Calculated properties

## gaseous Si(vinyl)Cl, name: chloro(vinyl)silicon
binary-encounter-Bethe (BEB) theory on Hartree-Fock orbitals with an ωB97M-V threshold results
remark: not checked against measurements
peak total electron-impact ionization cross section: 11.3 Å²
electron energy at the peak of the ionization cross section: 66 eV

## gaseous GeF4(NH3), name: amminetetrafluorogermanium
binary-encounter-Bethe (BEB) theory on Hartree-Fock orbitals with an ωB97M-V threshold results
remark: not checked against measurements
peak total electron-impact ionization cross section: 8.66 Å²
electron energy at the peak of the ionization cross section: 112 eV

## gaseous SiCl2, name: silicon dichloride
binary-encounter-Bethe (BEB) theory on Hartree-Fock orbitals with an ωB97M-V threshold results
peak total electron-impact ionization cross section: 9.33 Å²

## gaseous IrFCl3, name: trichlorofluoroiridium
binary-encounter-Bethe (BEB) theory on Hartree-Fock orbitals with an ωB97M-V threshold results
remark: not checked against measurements; its ionization threshold is unsure; Hartree-Fock's electronic state may differ from DFT's
peak total electron-impact ionization cross section: 13.4 Å²
electron energy at the peak of the ionization cross section: 82 eV